Simulation summary

rev-vdW-DF2 run on CHCHC on Ir(100) finished: shortest bond from adsorbate C to surface Ir = 1.93 Å, longest C-C bond length within the adsorbate = 1.44 Å, longest C-H bond length within the adsorbate = 1.10 Å